DFT results

With rev-vdW-DF2, we obtain for splitting of Ti(NH)Br₂* into TiBr₂* + NH* on the mixed nitrogen/titanium-terminated TiN(100) surface (remark: the saddle has no imaginary mode on a rigid slab; the barrier may be too low, as DFT didn't follow the whole path) a Ti-N separation at the saddle point for the dissociating bond of 3.43 angstrom, a total net Bader charge of the adsorbed species in the TS geometry of -0.90 e and a ZPE difference between transition state and initial state of -0.01 eV.
Calculations on a C atom (bonded to 3 Si at 1.76 to 1.77 Å; 3.2 Å from the defect's centre; 1.5 Å into the 4H-SiC from the interface at the Si face (0001) of 4H-SiC) at a regular C-C bond with added H (charge -1; 0.5 Å into the 4H-SiC from the interface at the Si face (0001) of 4H-SiC) in a stack of SiO₂/4H-SiC (polar faces, model 4) with r2SCAN ΔSCF on HSE06 geometries (remark: atoms' shifts narrowly missed their lab check; one small model of the interface; the named bond stays whole, and another breaks) yield a defect-induced shift in the C 1s binding energy of the same atom of -3.10 eV.
Calculations on the reaction Zr(PMe3)* + PMe3(g) → Zr(PMe3)2* at a top Zr atom (originally bonded to 6 F) on β-ZrF₄ (1̄11) surface (lateral cell area of 1.80 nm²) with HSE06-D3(BJ)//r2SCAN+rVV10 (remark: not checked against measurements; a state may be metastable) yield an energy change on ligand uptake of -0.67 eV.
With ωB97M-V/SMD//B3LYP-D4, we obtain for the aqueous cleavage of the Sn-O bond of Sn(OH)3-OSn(OH)3 (a cluster model of SnO2) by water (3 further explicit waters, in pure water, hydrolysis) (remark: this method missed its lab check; includes the metal's uptake of water; the metal may hold too few waters; forms with a further bridge, which can be much lower, were left out) an electronic energy of the pre-reaction complex with respect to the separated reactants of -146.9 kJ mol⁻¹, an electronic barrier to Sn–O bond scission measured from the separated reactants of -104.6 kJ mol⁻¹ and a product complex (PC) electronic energy relative to infinitely separated reactants of -108.8 kJ mol⁻¹.
Calculations on an isolated pair of neutral Zn and Tl atoms (lowest electronic state found, relative to the separate atoms) with scalar-relativistic Hartree-Fock (remark: not checked against measurements) yield an energy relative to the separated atoms at R = 0.35 Å of 8466.5 eV, an energy relative to the separated atoms at R = 0.4 Å of 5808.2 eV, an energy relative to the separated atoms at R = 0.45 Å of 4111.0 eV, an energy relative to the separated atoms at R = 0.5 Å of 2953.6 eV, an energy relative to the separated atoms at R = 0.6 Å of 1555.0 eV and an energy relative to the separated atoms at R = 0.7 Å of 870.9 eV.
Calculations on CH3CH2OH adsorbed on Ru(0001) with optB88-vdW//rev-vdW-DF2 (remark: the same calculation in rev-vdW-DF2 missed its lab check on binding energies) yield a Gibbs free energy change on adsorption (harmonic) at 200 °C and 10 Pa of 0.32 eV, a Gibbs free energy change on adsorption (harmonic) at 300 °C and 10 Pa of 0.56 eV and a Gibbs free energy change on adsorption (harmonic) at 400 °C and 10 Pa of 0.80 eV.
Calculations on the gas-phase dissociation Zn(NHtBu)2 → Zn(NHtBu) + NHtBu with ωB97M-V//ωB97X-D3(BJ) (remark: not checked against measurements) yield a BDE at 0 K of 3.44 eV.
Calculations on one Ne atom in fluorine-doped silicate glass (SiOF) with 7 at% F (Si₃₆F₈O₆₈ supercell) with rev-vdW-DF2 on r2SCAN+rVV10 geometries (remark: not checked against measurements; the glass is a bond-switching model) yield an insertion energy at the most favorable site (from the gas phase, negative when bound, median across 5 cells) of -0.10 eV.
With r2SCAN + SOC + Boltzmann transport with a constant relaxation time, we obtain for diruthenium phosphide (Ru₂P) in Pnma (r2SCAN-optimized geometry with lattice parameters b < a < c) (remark: the same calculation in r2SCAN missed its lab check on Hall coefficients for a constant mean free path; a component's sign depends on the scattering that is assumed) a low-field ordinary Hall constant at 295 K for a field applied along the a direction (positive if hole-like) of -5.83 ×10⁻¹⁰ m³/C, an ordinary low-field Hall coefficient RH for B ∥ b at 295 K (negative for electrons) of -11.8 ×10⁻¹⁰ m³/C, a low-field ordinary Hall coeff. (295 K, B ∥ c, n-type negative) of -6.04 ×10⁻¹⁰ m³/C and an ordinary Hall coefficient R0 in the weak-field limit at 295 K, averaged over directions (negative for electron-like carriers) of -7.91 ×10⁻¹⁰ m³/C.
With ωB97X-D3(BJ), we obtain for gaseous Ti(NH2NH)I3 a μ of 5.54 D.
Calculations on wurtzite Al0.75Sc0.25N with Zr on 6.25% of the cation sites and compensating vacancies on 2.08% of the cation sites ((0001) film at +3% biaxial strain, one quasi-random Al32Sc12Zr3N48 cell) with r2SCAN+rVV10 (remark: not checked against measurements; linear only in small fields) yield an ε⊥^S (static, E ⊥ c) of 10.23 and a static dielectric constant parallel to c at constant strain, ε∥^S of 28.78.
With PBEsol, we obtain for YAu₂ in I4/mmm (remark: not checked against measurements) an areal ballistic conductance for transport normal to the (001) plane of 0.491 ×10¹⁵ S/m², an areal ballistic conductance for transport normal to the (100) plane of 0.459 ×10¹⁵ S/m², an areal ballistic conductance for transport normal to the (110) plane of 0.472 ×10¹⁵ S/m², an areal ballistic conductance for transport normal to the (101) plane of 0.473 ×10¹⁵ S/m², an areal ballistic conductance for transport normal to the (111) plane of 0.477 ×10¹⁵ S/m² and an orientation-averaged ballistic conductance per unit area of 0.484 ×10¹⁵ S/m².
Calculations on wurtzite GaN with Sc on 33.3% of the cation sites (stress-free, one quasi-random Ga32Sc16N48 cell) with r2SCAN+rVV10 yield a mean Born effective charge of gallium at right angles to the c axis of 2.71 e, an average cc component of the Born effective charge tensor of Ga of 2.81 e, a mean Born effective charge of scandium at right angles to the c axis of 3.03 e, an average cc component of the Born effective charge tensor of Sc of 3.29 e, a mean Born effective charge of nitrogen at right angles to the c axis of -2.82 e and an average cc component of the Born effective charge tensor of N of -2.97 e.
With HSE06-D3(BJ)//r2SCAN+rVV10, we obtain for the reaction SiH3Me → SiH2Me* + H* (SiH3Me = methylsilane) on bare Si₀.₅Ge₀.₅(100) slab whose surface dimers are buckled with p(2×2) periodicity (lateral cell area: 1.22 nm²) (remark: not checked against measurements; one random arrangement of the alloy) a ΔE, separated reactants → adsorbed products of -2.04 eV.
Calculations on lutetium-doped AlN, hexagonal BN-like polymorph with planarity enforced, 33.3% cation-site doping (in-plane lattice fixed to that of wurtzite (0001) at -2% biaxial strain, one Al₃₂Lu₁₆N₄₈ special quasirandom structure) with LDA (remark: not checked against measurements) yield a lattice constant a of 3.224 angstrom and a c lattice parameter of 4.736 angstrom.
Calculations on SiH3(NMe2) adsorbed on bare CoSi2(111), ending in a Si-Co-Si trilayer (coverage 0.91 per nm², reacted: split into SiC2H8N (on Co and Si) and H (on Co and Si), 1 Si-H bond opened) with rev-vdW-DF2 (remark: not checked against measurements; other products may be lower) yield a reactive adsorption energy from the gas (negative if exothermic) of -2.31 eV.
Calculations on (tert-butyl)phosphine adsorbed on amorphous SiO₂ dried to 1.4 free OH per nm², with strained Si atoms exposed (lateral cell area: 1.45 nm²) with transition-state theory on r2SCAN+rVV10 (remark: not checked against measurements; one patch of a glass that a learned potential made; the slab has a lower form) yield an Ea(molecular desorption, 250 °C) in the Arrhenius rate law of 1.14 eV, a log10 of the pre-exponential for desorption of the adsorbed molecule without reaction, in s⁻¹, at 250 °C of 17.4, a log10 of the rate coefficient for molecular desorption in s⁻¹ at 150 °C of 3.9, a log10 of the rate coefficient for molecular desorption in s⁻¹ at 250 °C of 6.5, a log10 of the rate coefficient for molecular desorption in s⁻¹ at 350 °C of 8.2 and a log10 of the rate coefficient for molecular desorption in s⁻¹ at 450 °C of 9.4.
With PBE0-D3(BJ)/SMD//B3LYP-D4, we obtain for the cleavage of the In–N bond by HCl in water for the In(OH)₂(H₂O)-NHIn(OH)₂(H₂O) cluster model of InN (route starting with metal binding of the new group, in 1 M pre-associated etchant with 3 extra explicit solvent waters) (remark: this method missed its lab check; the metal has fewer neighbors than in many solids, so may react far more easily than its film; the metal may hold too few waters; ωB97M-V's barriers on metals are below measured ones; forms with a further bridge, which can be much lower, were left out) a ΔG‡(25 °C, largest rise from reactants or any earlier minimum) of 54.4 kJ mol⁻¹ and a log₁₀(k_TST/s⁻¹) per bond (25 °C, [preassociated etchant] = 1 M) of 3.3.
Calculations on the gas-phase reaction Ru(dmp)3 → Ru(dmp)2 + dmp (dmp: 3-dimethylaminopropyl) with a collision-limit estimate on PBE0-D3(BJ) (remark: not checked against measurements) yield a log10 of an upper bound on the high-pressure rate constant in s⁻¹ at 200 °C of 0.0, a log10 of an upper bound on the high-pressure rate constant in s⁻¹ at 300 °C of 3.7 and a log10 of an upper bound on the high-pressure rate constant in s⁻¹ at 400 °C of 6.3.
With B2GP-PLYP-D3(BJ)//ωB97X-D3(BJ), we obtain for the AlF + O channel of gas-phase AlOF dissociation (remark: not checked against measurements) a BDE at 0 K of 4.19 eV.
Calculations on the gas-phase reaction NbOCl3 → NbOCl2 + Cl with a collision-limit estimate on CCSD(T)//PBE0-D3(BJ) with Lindemann falloff (remark: not checked against measurements) yield a log10 of the upper-bound first-order rate constant (s⁻¹) at 300 °C under 100 Pa of N₂ of -22.3.
With scalar-relativistic ωB97M-V, we obtain for an isolated neutral Zn–Ga atom pair (most stable electronic state found, E = 0 for the dissociated atoms) (remark: not checked against measurements) an energy relative to the separated atoms at R = 1.2 Å of 39.85 eV, an energy relative to the separated atoms at R = 1.3 Å of 25.86 eV, an energy relative to the separated atoms at R = 1.4 Å of 17.11 eV, an energy relative to the separated atoms at R = 1.5 Å of 11.27 eV, an energy relative to the separated atoms at R = 1.6 Å of 7.423 eV and an energy relative to the separated atoms at R = 1.8 Å of 3.127 eV.
With r2SCAN, we obtain for Co in an interstitial position in alpha-alumina (total magnetization (μB): 2 for q = +1, 1 for q = 0) (remark: one charge is never the lowest (negative U); such energies were too low in their lab check) an E_opt (vertical), electron photoionization to the conduction band from charge 0 of 3.28 eV and a vertical emission energy for radiative hole capture at charge state 0 of 3.87 eV.
With LC-ωPBE-D3(BJ)/SMD//B3LYP-D4 with no outer waters, we obtain for the aqueous conversion of [In(SO3)(H2O)5]⁺ (pentagonal bipyramidal, singlet, ligand bound by 2 O) to [In(SO3)(H2O)4]⁺ (octahedral, singlet, ligand bound by 2 O) (balanced by liquid water; ligand, in any protonation state: sulfite) (remark: not checked against measurements) a standard-state Gibbs free energy change (25 °C) of -3.8 kJ mol⁻¹.